Computed values

When monoclinic silicon carbide (SiC) (space group Cm) is calculated with DFT-PBEsol, the formation energy is 0.58 eV per atom. When SiC (phase not stated) is measured, the formation enthalpy is -15 kcal/mol (298 K).
When TaTiRu2 (space group P4/mmm) is calculated with DFT-PBE (remark: doubtful), the average DOS within approximately ±0.2 eV of the Fermi level is 0.876 states/eV per atom.